Calculated properties

FeLa₂NPd in P4/mmm; r2SCAN; average volume per atom: 20.3 Å³/atom
F₆MoSr in P312; r2SCAN+U; average volume per atom: 16.9 Å³/atom
BaNiSb₂ in Cmcm; r2SCAN+rVV10; average volume per atom: 25.9 Å³/atom
AgCuMgF6 in P-31c; r2SCAN; average volume per atom: 12.7 Å³/atom
UPdIn in P-62m; r2SCAN; average volume per atom: 22.5 Å³/atom
C₂₃H₁₃NO₂ in P2₁/m; r2SCAN+rVV10; average volume per atom: 9.7 Å³/atom
NaFeBr4 in P-42c; r2SCAN+U+rVV10; average volume per atom: 34.9 Å³/atom
AgSe₇SnY₃ in P6₃; r2SCAN; average volume per atom: 24.8 Å³/atom